| compound | case | method | remark | Ec (intrinsic, max. path slope, forward) [MV/cm] | intrinsic coercive field from the maximum slope of the switching path, backward [MV/cm] |
|---|---|---|---|---|---|
| cation–anion codoped Pca2₁ Hf0.5Zr0.5O2 (Al on 12.5% of cation sites, F on 6.25% of anion sites) | cell relaxed to zero stress, single Hf14Zr14Al4O60F4 SQS, all units switched together via the tetragonal structure | r²SCAN | the same calculation in r2SCAN+rVV10 missed its lab check; a more distorted form of the stress-free polar phase is lower; the tetragonal structure is distorted; real films switch at far lower fields | 25.9 | 16.0 |
| polar Pca2₁ phase of HfO2 with 6.25 cat.% Al and compensating vacancies on 1.56% of O sites | film orientation (111), biaxial strain -1%, one Hf30Al2O63 SQS, switching path: uniform, via tetragonal | r²SCAN+rVV10 | this method missed its lab check; the tetragonal structure is distorted; real films switch at far lower fields | 8.0 | 5.3 |
| ZrO2 in the polar orthorhombic Pca2_1 structure with Sc replacing 6.25% of the cations and O vacancies on 1.56% (compensating) and 1.56% (uncompensated) of the O sites | cell relaxed to zero stress, single Zr30Sc2O62 SQS, all units switched together via the tetragonal structure | PBEsol | the same calculation in r2SCAN+rVV10 missed its lab check; real films switch at far lower fields | 8.3 | 7.9 |
| polar orthorhombic Hf0.5Zr0.5O2 (space group 29) with a cation-site Si fraction of 6.25% | -2% biaxially strained (111) film, disorder represented by a single Hf15Zr15Si2O64 SQS, concerted polarization flip, polar and spacer layers exchanging roles | PBEsol | the same calculation in r2SCAN+rVV10 missed its lab check; real films switch at far lower fields | 9.9 | 8.5 |
| polar Pca2₁ phase of HfO2 with 3.12 cat.% Ba and compensating vacancies on 1.56% of O sites | film orientation (001), biaxial strain -3%, one Hf31BaO63 SQS, switching path: uniform, via tetragonal | r²SCAN | the same calculation in r2SCAN+rVV10 missed its lab check; real films switch at far lower fields | 19.6 | 10.7 |
| In-substituted wurtzite AlN (16.7% cation-site substitution) | (0001) film with εxx = εyy = +2% in the film plane, one Al40In8N48 SQS supercell, all dipoles reversed together via the layered hexagonal structure | r²SCAN | the same calculation in r2SCAN+rVV10 missed its lab check; real films switch at far lower fields | 32.2 | 32.1 |
| polar orthorhombic ZrO2 (space group 29) with a cation-site Si fraction of 6.25% | -2% biaxially strained (001) film, disorder represented by a single Zr30Si2O64 SQS, concerted polarization flip, polar and spacer layers exchanging roles | PBEsol | the same calculation in r2SCAN+rVV10 missed its lab check; real films switch at far lower fields | 4.2 | 7.2 |
| polar Pca2₁ phase of HfO2 with 6.25 cat.% Lu and compensating vacancies on 1.56% of O sites | 0 GPa, one Hf30Lu2O63 quasirandom supercell, spatially uniform +P to −P switching, cross-plane oxygen motion through Pbcm | r²SCAN | the same calculation in r2SCAN+rVV10 missed its lab check; real films switch at far lower fields | 19.6 | 19.2 |
| polar orthorhombic ZrO2 (space group 29) with a cation-site Ge fraction of 6.25% | -2% biaxially strained (001) film, disorder represented by a single Zr30Ge2O64 SQS, concerted polarization flip, polar and spacer layers exchanging roles | r²SCAN | the same calculation in r2SCAN+rVV10 missed its lab check; real films switch at far lower fields | 6.5 | 6.5 |
| wurtzite AlN alloyed with Ti at 4.17% of the metal sites and C at 4.17% of the non-metal sites | fully relaxed, one Al46Ti2C2N46 SQS, uniform switching through the layered hexagonal (P6_3/mmc) structure | r²SCAN | the same calculation in r2SCAN+rVV10 missed its lab check; real films switch at far lower fields | 28.9 | 26.8 |
| polar orthorhombic HfO2 (space group 29) with a cation-site Ce fraction of 6.25% | film orientation (111), biaxial strain +3%, one Hf30Ce2O64 SQS, switching path: uniform, via tetragonal | LDA | the same calculation in r2SCAN+rVV10 missed its lab check; the tetragonal structure is distorted; real films switch at far lower fields | 8.3 | 25.4 |
| In-substituted wurtzite Al0.83Sc0.17N (2.08% cation-site substitution) | fully relaxed, one Al39Sc8InN48 SQS, uniform switching through the layered hexagonal (P6_3/mmc) structure | PBEsol | the same calculation in r2SCAN+rVV10 missed its lab check; real films switch at far lower fields | 18.2 | 18.3 |
| polar Pca2₁ phase of Hf0.5Zr0.5O2 with 3.12 cat.% Mg and compensating vacancies on 1.56% of O sites | cell relaxed to zero stress, single Zr16Hf15MgO63 SQS, all units switched together via the tetragonal structure | r²SCAN | the same calculation in r2SCAN+rVV10 missed its lab check; real films switch at far lower fields | 11.3 | 10.4 |
| hexagonal wurtzite AlN having Zn on 12.5% of its cation sites and compensating vacancies on 4.17% of its N sites | fully relaxed, one Al42Zn6N46 SQS, uniform switching through the layered hexagonal (P6_3/mmc) structure | r²SCAN+rVV10 | this method missed its lab check; real films switch at far lower fields | 30.1 | 28.5 |
| polar Pca2₁ phase of ZrO2 with 6.25 cat.% Cr and compensating vacancies on 1.56% of O sites | 0 GPa, one Zr30Cr2O63 quasirandom supercell, spatially uniform +P to −P switching, cross-plane oxygen motion through Pbcm | LDA | the same calculation in r2SCAN+rVV10 missed its lab check; real films switch at far lower fields | 17.6 | 18.3 |
| wurtzite GaN alloyed with Zn at 8.33% of the metal sites and O at 8.33% of the non-metal sites | fully relaxed, one Ga44Zn4N44O4 SQS, uniform switching through the layered hexagonal (P6_3/mmc) structure | PBEsol | the same calculation in r2SCAN+rVV10 missed its lab check; real films switch at far lower fields | 37.2 | 37.4 |
| polar orthorhombic (Pca21) ZrO2 with Sc on 6.25% of the cation sites and Nb on 6.25% of the cation sites | stress-free, one quasi-random Zr28Sc2Nb2O64 cell, uniform polarization reversal with oxygen crossing the cation planes, through Pbcm | LDA | the same calculation in r2SCAN+rVV10 missed its lab check; real films switch at far lower fields | 14.4 | 14.3 |
| Y,Ge-codoped polar orthorhombic (Pca2_1) ZrO2 with Y on 6.25% and Ge on 3.12% of the cation sites and compensating vacancies on 1.56% of the O sites | σ = 0, one Zr29Y2GeO63 SQS supercell, coherent polarization reversal with polar/spacer layer exchange | r²SCAN | the same calculation in r2SCAN+rVV10 missed its lab check; real films switch at far lower fields | 7.5 | 4.6 |
| La,Gd-codoped polar orthorhombic (Pca2_1) ZrO2 with La on 3.12% and Gd on 3.12% of the cation sites and compensating vacancies on 1.56% of the O sites | σ = 0, one Zr30LaGdO63 SQS supercell, coherent polarization reversal with polar/spacer layer exchange | LDA | the same calculation in r2SCAN+rVV10 missed its lab check; real films switch at far lower fields | 8.0 | 5.7 |
| polar Pca2₁ orthorhombic HfO2 | (011)-oriented film under 0% epitaxial (biaxial) strain, coherent switching by the shift-across (SA) path through Pbcm | PBEsol | the same calculation in r2SCAN+rVV10 missed its lab check; real films switch at far lower fields | 18.2 | 18.2 |
| (Mg, Ta)-codoped w-AlN with Mg on 25% and Ta on 12.5% of cation sites | (0001) film with εxx = εyy = +2% in the film plane, one Al30Mg12Ta6N48 SQS supercell, all dipoles reversed together via the layered hexagonal structure | PBEsol | the same calculation in r2SCAN+rVV10 missed its lab check; real films switch at far lower fields | 8.9 | 8.0 |
| Pca2₁ Hf0.5Zr0.5O2 with Gd on 12.5% and Nb on 12.5% of the cation sites | σ = 0, one Hf12Zr12Gd4Nb4O64 SQS supercell, coherent polarization reversal with polar/spacer layer exchange | LDA | the same calculation in r2SCAN+rVV10 missed its lab check; real films switch at far lower fields | 8.3 | 11.1 |
| polar Pca2₁ phase of ZrO2 with 6.25 cat.% Al and compensating vacancies on 1.56% of O sites | +1% biaxially strained (111) film, disorder represented by a single Zr30Al2O63 SQS, concerted polarization flip, polar and spacer layers exchanging roles | r²SCAN+rVV10 | this method missed its lab check; real films switch at far lower fields | 4.8 | 1.4 |
| Nd-substituted wurtzite GaN (8.33% cation-site substitution) | fully relaxed, one Ga44Nd4N48 SQS, uniform switching through the layered hexagonal (P6_3/mmc) structure | r²SCAN+rVV10 | this method missed its lab check; real films switch at far lower fields | 36.6 | 36.3 |
| polar Pca2₁ phase of Hf0.5Zr0.5O2 with 3.12 cat.% Ba and compensating vacancies on 1.56% of O sites | cell relaxed to zero stress, single Zr16Hf15BaO63 SQS, all units switched together via the tetragonal structure | PBEsol | the same calculation in r2SCAN+rVV10 missed its lab check; real films switch at far lower fields | 11.4 | 6.1 |
| polar orthorhombic (Pca21) Hf0.5Zr0.5O2 with Al on 6.25% of the cation sites, Sc on 6.25% of the cation sites and compensating vacancies on 3.12% of the O sites | stress-free, one quasi-random Hf14Zr14Al2Sc2O62 cell, uniform polarization reversal with oxygen crossing the cation planes, through Pbcm | r²SCAN+rVV10 | this method missed its lab check; a more distorted form of the stress-free polar phase is lower; real films switch at far lower fields | 15.2 | 14.8 |
| polar orthorhombic (Pca21) HfO2 with La on 6.25% of the cation sites and compensating vacancies on 1.56% of the O sites, with the dopants filling adjacent cation planes in turn, normal to the polar phase's c axis | stress-free, Hf30La2O63 cell, uniform polarization reversal with oxygen crossing the cation planes, through Pbcm | PBEsol | the same calculation in r2SCAN+rVV10 missed its lab check; real films switch at far lower fields | 16.6 | 16.6 |
| Y,Si-codoped polar orthorhombic (Pca2_1) HfO2 with Y on 12.5% and Si on 6.25% of the cation sites and compensating vacancies on 3.12% of the O sites | 0 GPa, one Hf26Y4Si2O62 quasirandom supercell, spatially uniform +P to −P switching, cross-plane oxygen motion through Pbcm | r²SCAN+rVV10 | this method missed its lab check; the polar phase is strongly distorted; real films switch at far lower fields | 19.3 | 30.6 |
| Sc-substituted wurtzite AlN (33.3% cation-site substitution) | (0001) film with εxx = εyy = 0% in the film plane, one Al32Sc16N48 SQS supercell, all dipoles reversed together via the layered hexagonal structure | LDA | the same calculation in r2SCAN+rVV10 missed its lab check; real films switch at far lower fields | 18.7 | 18.6 |
| Lu-substituted wurtzite GaN (16.7% cation-site substitution) | fully relaxed, one Ga40Lu8N48 SQS, uniform switching through the layered hexagonal (P6_3/mmc) structure | r²SCAN+rVV10 | this method missed its lab check; real films switch at far lower fields | 31.1 | 30.9 |
| polar Pca2₁ phase of Hf0.5Zr0.5O2 with 6.25 cat.% Gd and compensating vacancies on 1.56% of O sites | film orientation (111), biaxial strain -3%, one Hf15Zr15Gd2O63 SQS, switching path: uniform, via tetragonal | r²SCAN+rVV10 | this method missed its lab check; real films switch at far lower fields | 10.0 | 4.9 |
| Pca2₁ Hf0.5Zr0.5O2 with Sc on 12.5% and Nb on 12.5% of the cation sites | σ = 0, one Hf12Zr12Sc4Nb4O64 SQS supercell, coherent polarization reversal with polar/spacer layer exchange | r²SCAN | the same calculation in r2SCAN+rVV10 missed its lab check; another path to the same state is lower; real films switch at far lower fields | 15.2 | 12.1 |